Within DFT (PBEsol), the Ni(0 0 1) surface (Fm-3m) (d_slab = 3.5 Å) is found to have a net spin moment of 0.68 μ_B/atom. CaCoSi2O6 pyroxene was studied in rVV10+U, where its net spin moment equals 0.30 μ_B/atom. Within DFT (PBEsol), the B2 FeAl(1 1 0) surface (d_slab = 10.2 Å) is found to have a net spin moment of 0.64 μ_B/atom. Within DFT (PBE), the vacancy-ordered double perovskite Cs2MoCl6(1 1 1) surface (d_slab = 18.4 Å) is found to have a net spin moment of 0.22 μ_B/atom. Within DFT (LDA), a nanosheet of CrSbS3 (P3m1) (layer count 3) is found to have a net spin moment of 0.59 μ_B/atom. Within DFT (PBE), the IrCo2Pt(1 0 0) surface (I-4m2) (d_slab = 5.5 Å) is found to have a net spin moment of 1.11 μ_B/atom. Within DFT (r2SCAN), Fe3Pt6Ni2Ag (C2/m) is found to have a net spin moment of 1.20 μ_B/atom. Within DFT (PBE), a slab cut parallel to the (110) plane of MnRh (thickness ≈ 8 Å) is found to have a net spin moment of 1.98 μ_B/atom. Within DFT (LDA), the (001) surface of FeB (Cmcm) (5.9 Å film) is found to have a net spin moment of 0.69 μ_B/atom. Within AM05, VHf2NbO8 (I-4) is found to have a net spin moment of 0.17 μ_B/atom. Within DFT (PBE), the (10-10) surface of MnPtTe2 (P-3m1) (14.8 Å film) is found to have a net spin moment of 1.02 μ_B/atom. Within DFT (LDA), Fe2CoNi (P4/mmm) is found to have a net spin moment of 1.90 μ_B/atom. the RbGdSe2(11-20) surface (R-3m) (d_slab = 6.3 Å) was studied in DFT (PBEsol), where its net spin moment equals 1.75 μ_B/atom. Na2FeCdAs2 (P-4m2) was studied in DFT (PBEsol), where its net spin moment equals 0.58 μ_B/atom. TaVSn2S6TeSe (P3m1) was studied in DFT (LDA), where its net spin moment equals 0.09 μ_B/atom. Within DFT (PBEsol), the CaFe2P2(1 0 0) surface (I4/mmm) (d_slab = 3.8 Å) is found to have a net spin moment of 0.73 μ_B/atom.